- Sr<sub>3</sub>Pa<sub>2</sub>PuAs<sub>6</sub> (C2/m, no. 12): r2SCAN+rVV10 sizes of spin moments (with spin-orbit coupling, Pa) 0.27 μB, sizes of spin moments (with spin-orbit coupling, Pu) 4.64 μB, net spin moment (with spin-orbit coupling) 5.58 μB per formula unit
- Ba<sub>5</sub>Ge<sub>2</sub>Te<sub>2</sub> (Cmce, no. 64): r2SCAN+rVV10 computed least direct gap 0.55 eV, computed band gap with spin-orbit coupling 0.53 eV
- Pt<sub>3</sub>B (Imm2, no. 44): r2SCAN nearest neighbours (Pt–B) 2.16 Å
- Pu<sub>5</sub>Os<sub>3</sub> (I4/mcm, no. 140): r2SCAN colour CIELAB (L*) 81, colour CIELAB (a*) 0.00, colour CIELAB (b*) 2, colour CIELAB (C*) 2
- Ru<sub>6</sub>Al<sub>5</sub>As (Immm, no. 71): r2SCAN formation energy -0.66 eV/atom
- Sc<sub>2</sub>Te<sub>2</sub>S<sub>2</sub>O<sub>13</sub> (P-1, no. 2): r2SCAN mean Bader charge (Sc) 2.22 e, mean Bader charge (Te) 2.46 e, mean Bader charge (S) 4.13 e, mean Bader charge (O) -1.36 e
- Sc<sub>9</sub>Hf<sub>2</sub>Zr (P4/mmm, no. 123): r2SCAN resistivity times mean free path along worst axis 73.3 ×10⁻¹⁶ Ω m², spin polarisation of current -1 %
- LaAuZnP2 (P3m1): r2SCAN mean Bader basin volume (La) 21.0 Å³, mean Bader basin volume (Au) 22.8 Å³, mean Bader basin volume (Zn) 14.5 Å³, mean Bader basin volume (P) 22.9 Å³
- V<sub>2</sub>S<sub>3</sub> (P-1, no. 2): r2SCAN elastic constant (C45) 1.3 GPa, elastic constant (C46) 1.5 GPa, elastic constant (C56) 1.6 GPa
- ZrTiSe<sub>4</sub> (C2/m, no. 12): r2SCAN+rVV10 formation energy -1.42 eV/atom
- BaOsH<sub>9</sub> (P6<sub>3</sub>/mmc, no. 194): r2SCAN states at the Fermi level per eV per atom of its element (Ba 5d) 0.45, states at the Fermi level per eV per atom of its element (Os 5d) 0.36, states at the Fermi level per eV per atom of its element (H 1s) 0.034
- SrCa3Mg8 (R3m): r2SCAN reflectance (450 nm) 54 %, reflectance (550 nm) 81 %, reflectance (633 nm) 85 %, reflectance (650 nm) 85 %